Task: estimate the DFT-r2SCAN result for Ca2RhPt3As4 (P-4m2).
Answer: Bader partial charge averaged over Ca sites 1.47 e, Bader partial charge averaged over Rh sites -0.32 e, Bader partial charge averaged over Pt sites -0.80 e and Bader partial charge averaged over As sites -0.06 e

Task: estimate the DFT-r2SCAN result for rhombohedral Rh$_4$CaO$_8$ (R$\bar{3}$m).
Answer: average interband contribution to Im(ε) in the 800–2500 nm range 2.9

Q: What does r2SCAN+rVV10 give for monoclinic C$_{10}$H$_6$N$_2$O$_4$S$_2$ (P2$_1$/c)?
A: The n(C 2p) per atom summed over filled states is 2.3, the normalized first moment of the occupied C 2p projected density of states about the VBM is -6.21 eV, the n(H 1s) per atom summed over filled states is 0.6, the normalized first moment of the occupied H 1s projected density of states about the VBM is -5.71 eV, the n(O 2p) per atom summed over filled states is 4.6 and the normalized first moment of the occupied O 2p projected density of states about the VBM is -4.30 eV.

Task: estimate the r2SCAN+rVV10 result for tetragonal In$_2$MgTe$_4$ (P$\bar{4}$2m).
Answer: nearest-neighbour bond length d(Mg–Te) 2.79 Å and nearest-neighbour bond length d(In–Te) 2.81 Å

Task: estimate the DFT-r2SCAN result for CaMgNi4 (F-43m).
Answer: elastic stiffness C11 177 GPa, elastic stiffness C12 86.8 GPa and elastic stiffness C44 64.6 GPa

Q: What does DFT-r2SCAN give for orthorhombic Cu$_6$Pd$_6$Sr (Immm)?
A: The volume-normalised absorption cross-section of a small spherical particle in water over 400–700 nm is 18 μm²/μm³ and the volume-normalised absorption cross-section of a small spherical particle in water over 700–1350 nm is 6.0 μm²/μm³.

Q: What does DFT-HSE06 give for triclinic HgAgBaF$_6$ (P1)?
A: The calculated band-gap energy is 3.03 eV.

Task: estimate the DFT-r2SCAN result for cubic Cu$_6$Ba$_4$F$_{19}$ (I23).
Answer: formation enthalpy -2.78 eV/atom